Calculated properties

## platinum mercury phosphide Pt5HgP in #123, crystal structure from r2SCAN
r2SCAN with spin–orbit coupling results
average Fermi velocity: 5.35 ×10⁵ m/s

## fluorinated wurtzite ZnO(10-10), with 11.9 F per nm², ligand transfer F* + SiHCl(CH3)2 → H* + SiFCl(CH3)2, which hands H to a top Zn atom (originally bonded to 4 F and 1 O), 1.34 nm² cell
r2SCAN+rVV10 results
remark: other bonds change too; the surface is metastable, as it has a lower form
product-state length of the new H-Zn bond: 1.57 Å

## amorphous SiOCN with 11% H (modelled as Si40O40N18C10H14), reaction Si-O + NH3 → Si-NH2 + H-O of one molecule with one Si-O bond, mean over 3 typical bonds
rev-vdW-DF2 on r2SCAN+rVV10 geometries results
remark: barely checked against measurements; the glass is a bond-switching model; probably about 0.2 eV too low, to judge by coupled cluster on molecules; at some sites the attacked bond doesn't fully break; at some sites the search may have missed a lower form
E(TS) − E(free molecule) − E(empty glass): 2.09 eV
energy barrier relative to the most stable pre-reaction complex at the bond: 2.63 eV

## MoF6 on free-standing graphene, not dissociated, surface concentration 0.77E14 cm-2
rev-vdW-DF2//r2SCAN+rVV10 results
remark: not checked against measurements
adsorption energy (negative if bound): -0.55 eV

## HfO2, tetragonal, S.G. P42/nmc, cation sites 6.25% Al and 6.25% Nb, epitaxially strained to the (001) plane of the polar phase at 0% biaxial strain, in its own lowest-energy orientation, single Hf28Al2Nb2O64 SQS
r2SCAN+rVV10 results
remark: this method missed its lab check; the tetragonal cell is distorted, and is tetragonal only on average
mean static k value at fixed strain: 26.3
static relative permittivity perpendicular to the film plane, strain held fixed, 4-fold axis lying in the plane: 34.2
minimum principal value of the static relative permittivity tensor at fixed strain: 16.4
intermediate principal low-frequency dielectric constant at constant strain, ionic plus electronic: 28.4
maximum principal value of the clamped static dielectric tensor (constant strain): 34.3

## bixbyite In2O3, hydrogen interstitial defect, defect charge of +1
hybrid DFT (HSE06) results
d_NN(H–O): 0.99 Å
bond-stretching force constant k between H and its nearest O neighbor: 39.7 eV/Å²
distance between H and its 2nd closest neighboring O atom: 1.78 Å
radial H–O force constant k_r (2nd closest neighbouring O atom): -1.8 eV/Å²
d_NN(H–In): 2.27 Å
bond-stretching force constant k between H and its nearest In neighbor: 3.0 eV/Å²

## the reaction C2H2* → CHC* + H* on Si-terminated TiSi(210) (axes b < c < a)
optB88-vdW//rev-vdW-DF2 results
remark: the same calculation in rev-vdW-DF2 missed its lab check
forward barrier E_a,fwd, referenced to the adsorbed reactant: 1.38 eV
apparent activation barrier, referenced to the gas-phase reactant: -1.08 eV

## rutile (TiO2), palladium interstitial defect
G0W0 from r2SCAN + r2SCAN relaxation energies results
remark: a lower state may be missing; less sure for a partly filled d or f shell; the host's gap is unsure; not converged with the cell's size; not checked against measurements
(0/+2) charge transition level above the VBM: 2.55 eV

## an isolated pair of neutral Cu and Y atoms, lowest electronic state found, head-on collision, by centre-of-mass energy
scalar-relativistic LDA results
remark: not checked against measurements
internuclear separation at closest approach for E = 1000 eV: 0.601 Å
internuclear separation at closest approach for E = 3000 eV: 0.4195 Å

## hydrogen–vacancy complex (one H in V_O) in low-density amorphous InGaZnO4 with ρ = 5.24 g/cm³, mean over 3 sites with 1 In + 1 Ga + 1 Zn around the site
hybrid DFT (HSE06) results
remark: a learned potential made the glass; not checked against measurements
ΔE per H for filling the vacancy from H2(g), q = 0 (empty) → +1 (filled), E_F = E_CBM (negative = favorable): 0.08 eV

## SrSnO3 perovskite, (111) layer biaxially strained by +2%, P21/c space group, pseudocubic axes a, b, c sorted from shortest to longest
r2SCAN+rVV10 results
remark: this method missed its lab check; r2SCAN+rVV10 missed a lab check of how strain shifts anatase's soft mode
frequency of the a-polarised soft phonon: 143 cm^-1
b-axis soft-mode frequency: 143 cm^-1
soft-mode frequency along the c axis: 138 cm^-1
fraction of the a-axis ionic permittivity due to the soft mode: 0.15
fraction of the b-axis ionic permittivity due to the soft mode: 0.15
fraction of the c-axis ionic permittivity due to the soft mode: 0.27

## polar orthorhombic (Pca21) HfO2 with Al on 12.5% of the cation sites and compensating vacancies on 3.12% of the O sites, (001) film at 0% biaxial strain, one quasi-random Hf28Al4O62 cell, single domain, axis 1 the long one and 3 along the polarization as counted from fluorite
DFT (PBEsol) results
remark: not checked against measurements; a more distorted form of the stress-free polar phase is lower
piezoelectric stress constant e33: -2.34 C m⁻²
piezoelectric stress constant e31: -2.28 C m⁻²
piezoelectric stress constant e32: -1.72 C m⁻²
piezoelectric stress constant e15: -0.22 C m⁻²
piezoelectric stress constant e24: 0.48 C m⁻²

## tungsten carbide WC in #187, freestanding 1.33-nm-diameter nanowire oriented along the [0001] direction, wire stoichiometry W19C19, 38 atoms in the 1D unit cell, temperature 300 K, axial current flow
RPBE on rescaled r2SCAN geometries results
remark: not checked against measurements; partly reconstructed from the ideal cut; functionals differ widely on its moments; the k-mesh may miscount a channel
ballistic conductance: 11.2 G₀
ballistic electrical conductance divided by cross-section area: 0.610 ×10¹⁵ S/m²
conductance per unit cross section relative to bulk in the ballistic limit: 2.67
CRTA conductivity divided by the bulk value at identical τ: 1.75

## the gas-phase dissociative electron attachment e⁻ + Sn(SH)2 → Sn(SH)⁻ + SH
r2SCAN-D4//ωB97X-D3(BJ) results
remark: not checked against measurements
reaction threshold energy from thermochemistry at 0 K: 1.84 eV

## Ru50Ti50, amorphous phase, non-spin-polarized DFT
PBEsol on rescaled r2SCAN cells results
remark: not checked against measurements; a learned potential made the glass
specific mass: 8.33 g cm⁻³

## dissociation of adsorbed Al(N(CH3)2)(Me-amd) into Al(N(CH3)2)* and Me-amd* on Al/Co-terminated CoAl(110), Me-amd: N,N'-dimethylacetamidinate
harmonic transition-state theory on optB88-vdW//rev-vdW-DF2 results
remark: the same calculation in rev-vdW-DF2 missed its lab check on barriers
base-10 logarithm of the forward reaction rate constant in s⁻¹ at 200 °C: 4.7
base-10 logarithm of the forward reaction rate constant in s⁻¹ at 300 °C: 5.9
base-10 logarithm of the forward reaction rate constant in s⁻¹ at 400 °C: 6.8
log10 of the reverse rate coefficient in s⁻¹ per surface site at 300 °C, for unit coverages of the reacting species: 9.2

## an isolated pair of neutral C and O atoms, lowest electronic state found, relative to the separate atoms
scalar-relativistic Hartree-Fock results
remark: not checked against measurements
pair interaction energy at an interatomic distance of 0.25 Å: 746.2 eV
pair interaction energy at an interatomic distance of 0.3 Å: 509.2 eV
pair interaction energy at an interatomic distance of 0.35 Å: 367.9 eV
pair interaction energy at an interatomic distance of 0.4 Å: 271.8 eV
pair interaction energy at an interatomic distance of 0.45 Å: 198.0 eV
pair interaction energy at an interatomic distance of 0.5 Å: 140.2 eV

## isolated N⁰–W⁰ atom pair, collision: head-on, energy: CM frame, electronic state: lowest found
scalar-relativistic MP2 results
remark: not checked against measurements
internuclear separation at closest approach for E = 1000 eV: 0.4587 Å
internuclear separation at closest approach for E = 3000 eV: 0.3095 Å

## 3C-SiC, nickel atom occupying a silicon lattice site, lowest-energy configuration for each charge state
DD-r2SCAN results
remark: not checked against measurements
(−1/0) charge transition level above the VBM: 1.08 eV
pressure dependence of the (0/-1) level above E_V, d(E_T − E_V)/dP: 8 meV/GPa
shift per unit pressure of the (0/-1) trap depth measured from the conduction band edge, E_C − E_T: -9 meV/GPa

## the reaction SiClN(CH3)2* → SiN(CH3)2* + Cl* on Si-terminated ZrSi2(021) (axes c < a < b)
RPBE//rev-vdW-DF2 results
remark: not checked against measurements
reaction energy with each species adsorbed separately: -1.02 eV

## hydrogen interstitial (H_i) in a-In-Ga-Zn-O with In:Ga:Zn = 5:1:3, 168-atom supercell, sample 5
r2SCAN + transition-state theory results
remark: a learned potential made the glass; the activation energy is too high, to judge by measurements
Arrhenius activation energy of the defect diffusivity (q = +1, 100–400 °C): 1.65 eV
log10 of the diffusion prefactor in cm²/s (charge +1, 100 to 400 °C): 0.1

## a-InGaZnO (In:Ga:Zn = 4:2:3), O atom (neighbours Zn at 1.89 Å (which has 4 O), Zn at 2.02 Å (4 O), In at 2.04 Å (5 O), Zn at 2.14 Å (4 O)), defect-free quenched configuration #4, spectral broadening 1 eV, measured ZnO peak used as the energy calibration standard
r2SCAN with half a core hole results
remark: not checked against measurements; a learned potential made the glass
O K-edge absorption cross section at the 1st of 3 peaks: 0.96 Mb
cross section at the 2nd of 3 maxima in the O K-edge NEXAFS: 0.81 Mb
O K-edge XANES peak cross-section (peak 3 of 3): 0.71 Mb

## fcc Cu Σ3(111)[1-10] symmetrical tilt grain boundary with Al solute, replacing copper 2.1 Å from the grain-boundary plane, one solute atom for every 0.66 nm²
DFT (r2SCAN) results
remark: this method missed its lab check
energy change on moving the solute from a substitutional site in bulk Cu to the segregation site: 0.02 eV

## the gas-phase ion-pair formation e⁻ + HfF2Cl → HfFCl⁺ + F⁻ + e⁻
ωB97M-V//ωB97X-D3(BJ) results
remark: not checked against measurements
reaction threshold energy from thermochemistry at 0 K: 11.00 eV

## TiN in Fm-3m, in shear on (001) along [100], other stresses relaxed
DFT (r2SCAN) results
modulus of rigidity at low strain: 184 GPa

## MoO2I2 adsorbed on Si-terminated Mo5Si3(110)
RPBE//rev-vdW-DF2 results
remark: the same calculation in rev-vdW-DF2 missed its lab check on binding energies
ΔG of adsorption at 200 °C and a pressure of 10 Pa, harmonic adsorbate model: -0.03 eV
ΔG of adsorption at 300 °C and a pressure of 10 Pa, harmonic adsorbate model: 0.27 eV
ΔG of adsorption at 400 °C and a pressure of 10 Pa, harmonic adsorbate model: 0.56 eV

## In substituting for one Ir atom at a depth of 3.8 Å in Ir(100)
rev-vdW-DF2 results
remark: this method missed its lab check on pure metals; the real surface reconstructs, unlike this one
ΔE_sub (In from InH3(g) − 3/2 H2(g), Ir to Ir(s)): -1.43 eV

## diffusion of the interstitial H along the Σ5 (210)[001] symmetric tilt grain boundary in L12 Al3Sc
RPBE results
remark: not checked against measurements
migration barrier along [001]: 0.38 eV
migration barrier along [1-20]: 0.47 eV
lowest activation energy for migration along the boundary minus that in the bulk: 0.23 eV
migration barrier in the easiest direction minus the bulk's, plus the segregation energy: -0.21 eV

## stack of MoSe2, WSe2 and WSe2 (bottom to top) in AbA BaB CbC stacking, stacking listed bottom to top, anions in uppercase, layers strained to a common in-plane lattice constant
r2SCAN+rVV10 results
remark: not checked against measurements
share of the CBM partial charge density in layer 2 from the bottom: 0.00 %
share of the CBM partial charge density in layer 3 from the bottom: 0.00 %

## wurtzite GaN doped with Hf (6.25% of cation sites), charge-compensated by cation vacancies (2.08% of cation sites), unstressed, one Ga44Hf3N48 SQS, uniform polarity inversion across the flat-layer hexagonal state
r2SCAN+rVV10 results
mean anion displacement relative to the cations: 1.243 Å
effective charge of an anion over its travel: -2.97 e

## Cl⁻ production by DEA to gas-phase NbOCl with NbO as the neutral fragment
r2SCAN-D4//ωB97X-D3(BJ) results
remark: not checked against measurements
reaction threshold energy from thermochemistry at 0 K: 0.95 eV

## hydroxylated (-111) face of monoclinic-phase HfO2 bearing 2.3 terminal and 2.3 bridging OH groups per square nanometer, Cl atom (in Cl3Hf; bonded to Hf, and to Hf of the surface; one of 2 alike) of reacted HfCl4 (split into Cl3Hf (on Hf and O) and Cl (on Hf)), adsorbed at a surface density of 0.76 × 10¹⁴ per cm²
PBEsol ΔSCF on r2SCAN+rVV10 geometries results
remark: not checked against measurements; other products may be lower
Cl 2p3/2 XPS chemical shift referenced to the Cl atom bonded to Hf in the free HfCl4 molecule: -2.30 eV